{"formula": "SnGeSiS6", "sg": "Cc, no. 9", "case": "under biaxial strain of -2% in the (001) plane", "xc": "r2SCAN", "conduction-band effective mass [m0]": 0.60}
{"formula": "SrPbTi2O6", "sg": "Pmm2, no. 25", "xc": "r2SCAN", "remark": "doubtful", "conduction-band effective mass [m0]": 0.98}